First-principles data

Task: estimate the GGA-PBEsol result for tin-site lead in Sc2Pd2Sn [P4/mbm] (1 in 6).
Answer: density of states within about 0.4 eV of the Fermi energy 0.564 states/eV per atom

Q: What does r²SCAN give for iron-site copper in LaCrFeP2 [I-4m2] (1 in 5)?
A: The unit-cell parameter a is 3.780 angstrom, the c is 11.95 angstrom, the ⟨dNN⟩ (dopant site, 4-fold coordination) is 2.343 angstrom and the atomic volume change ΔΩ/Ω0 is 0.882 %.

Task: estimate the r2SCAN+rVV10 result for PbSn3Se4 [Pm].
Answer: directionally averaged hole effective mass (harmonic mean) 0.146 m_e

Task: estimate the HSE result for HfTi2Rh4In [C2/m].
Answer: calculated energy band gap 0.0 eV

Q: What does MACE-MPA-0 (machine-learned potential) give for PdNiP(100) [P4/nmm] (14.3 Å film)?
A: The surface energy γ is 0.9 J/m².

Q: What does PET-OMat-S (machine-learned potential) give for Zr2AuAl2(100) [P4/mbm] (9.8 Å film)?
A: The surface energy γ is 1.7 J/m².

Q: What does HSE give for Li3Ca3Zn5Sn [Imm2]?
A: The formation enthalpy is -0.2 eV atom⁻¹.

Task: estimate the mBEEF result for BaAl2Se2Te2 [Cccm].
Answer: V/N 34 Å³/atom

Task: estimate the GGA-PBEsol result for PuZn2 [Fd-3m].
Answer: formation enthalpy -0.3 eV atom⁻¹

Task: estimate the GGA-PBEsol result for the (101) surface of SrGa6 [P4/nbm] (11.9 Å film) (remark: doubtful: the cells may differ in a second way, such as a distortion that only some of them made, so their differences needn't come from the stated change).
Answer: surface energy γ 0.8 J/m²

Task: estimate the HSE result for tellurium-site bismuth (site 3 of 5) in Ge7S2Te5 [Cm] (1 in 15).
Answer: energy of substitution 1.1 eV

Task: estimate the r²SCAN result for a (11-20) film of CsPtF6 (about 8 Å thick (on the ordered crystal's own axes), with Br for the outermost F).
Answer: density of states within about 0.2 eV of the Fermi energy 0.696 states/eV per atom

Q: What does WC give for BaPd4Ge4(001) [I4/m] (7.2 Å film)?
A: The density of states within about 0.2 eV of the Fermi energy is 0.540 states/eV per atom.

Task: estimate the optPBE-vdW result for FeSi (iron monosilicide) [Pm-3m] (remark: doubtful).
Answer: density of states within about 0.4 eV of the Fermi energy 0.497 states/eV per atom

Q: What does optB88-vdW give for SrAuAg(110) [Pnma] (7.9 Å film)?
A: The density of states within about 0.2 eV of the Fermi energy is 0.408 states/eV per atom.

Q: What does PBEsol+DMFT give for Mo3VS5Se3 [P3m1]?
A: The largest lasting magnetic moment of any d shell in the paramagnetic regime is 0.520 μB and the highest instantaneous on-site magnetic moment of the d electrons is 1.846 μB.

Q: What does r²SCAN give for Nb3WC4 [Fmm2]?
A: The formation enthalpy is -0.2 eV atom⁻¹.

Q: What does GAM give for SrAu4As2 [P42/mnm]?
A: The density of states within about 0.4 eV of the Fermi energy is 0.280 states/eV per atom.

Task: estimate the r²SCAN result for Sc3P [Pnma].
Answer: unit-cell parameter a 6.786 angstrom, b-axis length 8.439 angstrom and c 5.767 angstrom

Q: What does r²SCAN give for magnesium-site silver in MgRh2Bi4 [R-3m] (1 in 4)?
A: The unit-cell parameter a is 4.507 angstrom, the c is 29.10 angstrom, the ⟨dNN⟩ (dopant site, 8-fold coordination) is 2.982 angstrom and the atomic volume change ΔΩ/Ω0 is -0.212 %.

Task: estimate the HSE result for Sn2HgBi2(100) [P4/mbm] (4.3 Å film).
Answer: work function 4.0 eV

Q: What does GGA-PBEsol give for lutetium-site zirconium in LuCuO2 [R-3m] (1 in 7) (remark: doubtful)?
A: The total spin moment per cell is 0.336 μB and the maximum atom-resolved spin moment is 0.061 μB.

Q: What does r2SCAN+D3(BJ)-ATM give for Cl substituting for I (site 2 of 3) in La6Ge3I5 [P-1] (1 in 10)?
A: The density of states within about 0.4 eV of the Fermi energy is 0.247 states/eV per atom.

Task: estimate the r²SCAN result for YAu4(100) [C2/m] (10.0 Å film).
Answer: average distance from each atom to its closest neighbor 2.864 angstrom, distance between the top and bottom atomic planes of the slab 8.899 angstrom and shortest nearest-neighbor distance 2.782 angstrom